DFT (PBEsol) run on CoNiIn [P3m1], +3% isotropic strain within the (0001) plane finished: total magnetic moment per atom = 0.4 μ_B/atom